Computed values

* Pt2GeSi (P21, no. 4), cell parameters taken from Co2GeSi: BLYP mean density of states in a window of roughly ±0.2 eV centred on EF 0.254 states/eV per atom
* InFeO3 (P63/mmc, no. 194), (0001) plane strained biaxially by -3%: PBEsol mean density of states in a window of roughly ±0.2 eV centred on EF 0.609 states/eV per atom, spin polarisation in the vicinity of the Fermi level -82.54 %, maximum local spin moment 2.223 μB, strain energy Es 19.97 meV per atom, average in-plane normal stress (+ tensile, − compressive) -9.872 GPa
* Al3Ni2 (R-3m, no. 166): PBEsol mean density of states in a window of roughly ±0.2 eV centred on EF 0.613 states/eV per atom
* Cu3Ti-type Cu3Sn: PW91 mean density of states in a window of roughly ±0.2 eV centred on EF 0.264 states/eV per atom
* Sr2HfRuO6 (C2/m): PBE mean density of states in a window of roughly ±0.2 eV centred on EF 0.268 states/eV per atom, spin polarisation in the vicinity of the Fermi level -98.28 %, maximum local spin moment 1.395 μB
* A15 V3Al, treated as non-magnetic: PBEsol mean density of states in a window of roughly ±0.2 eV centred on EF 1.952 states/eV per atom
* Fe4Ni (Fmmm), -1% biaxial strain in the (001) plane: PBEsol mean density of states in a window of roughly ±0.2 eV centred on EF 1.074 states/eV per atom, spin polarisation in the vicinity of the Fermi level 10.32 %, maximum local spin moment 2.291 μB, strain energy Es 2.665 meV per atom, average in-plane normal stress (+ tensile, − compressive) -3.897 GPa
* KTi2CP (P4mm, no. 99): PBE (remark: doubtful) mean density of states in a window of roughly ±0.2 eV centred on EF 0.301 states/eV per atom